Simulation summary

amorphous SiO2 with 4.1 Si-CH3 per nm², band of the Si-C stretch of CH3 bonded to Si (mixed with the motion of the slab's own bonds; 4 modes per cell), lateral cell size 1.5 nm² by DFT-PBEsol (remark: such values missed their lab check in r2SCAN+rVV10; one small patch, and a learned potential made the glass; less sure, as it couples to atoms that were held) -> harmonic vibrational frequency (intensity-weighted average) 757 cm-1
β-Si3N4(0001) with NH2 and NH coverages of 6.0 and 6.0 nm⁻², band of the free N-H stretch of hydrogen-bonded NH2 bonded to Hf and Si (one mode per cell) at the reacting site after the step N-HfCl3* + NH3 → N-HfCl2(NH2)* + HCl (earlier: HfCl4 binds at N-H and loses Cl as HCl), lateral cell size 1.5 nm² by rev-vdW-DF2 (remark: such values missed their lab check in r2SCAN+rVV10; the product may have lower forms) -> harmonic wavenumber 3337 cm-1
4H-carborundum, Cl–C complex (ClC–CSi), 4H polytype, charge +3, Cs symmetry, local vibrational mode: the highest of 4 by HSE06 at r²SCAN's lattice (remark: may lie within the host's longitudinal optical band) -> harmonic wavenumber 1037 cm-1
Si(001)-(2×1):H surface (termination intact outside the sites involved), band of the antisymmetric deformation of SiH3 bonded to Ge (2 modes per cell) at the reacting site after the step SiH3Cl(g) → SiH3* + Cl* (at neighbouring atoms of two dimers in one row (bare Ge and bare Ge)), lateral cell size 2.4 nm² by rev-vdW-DF2 (remark: the product may have lower forms) -> harmonic vibrational frequency (intensity-weighted average) 903 cm-1
hydroxylated (-111) surface of monoclinic HfO2 with 2.3 terminal OH/nm² and 2.3 bridging OH/nm², loss peak (mostly the bend of OH bonded to two Hf) in the infrared difference spectrum (after less before, reacting groups only, field normal to the surface, 20 cm-1 line width) of the step O-H* + HfI4 → O-HfI3* + HI, lateral cell size 1.3 nm² by r²SCAN+rVV10 (remark: such values missed their lab check in r2SCAN+rVV10; the product may have lower forms) -> harmonic wavenumber 1087 cm-1
alpha-aluminum(III) oxide, O–H complex (O_{i}–H_{i}), charge -1, C1 symmetry, local vibrational mode: the 3rd highest of 5, shared by the defect's O and H by HSE06 at r²SCAN's lattice -> harmonic wavenumber for a supercell of 80 lattice sites with single-k-point sampling 1076 cm-1
gaseous AlFI⁺, singlet, cation of: fluoroiodoaluminium by ωB97X-D3(BJ) -> harmonic wavenumber of normal mode 1 of 4 in order of increasing frequency 145 cm-1, harmonic wavenumber of normal mode 2 of 4 in order of increasing frequency 150 cm-1, harmonic wavenumber of normal mode 3 of 4 in order of increasing frequency 358 cm-1, harmonic wavenumber of normal mode 4 of 4 in order of increasing frequency 1002 cm-1
wurtzite gallium mononitride (space group P63mc, #186), H–Ca complex (H_{i}–Ca_{Ga}), charge 0, Cs symmetry, local vibrational mode: the 3rd highest of 4, a bend or wag of H across its bond to N by PBEsol at r²SCAN's lattice -> harmonic wavenumber 994 cm-1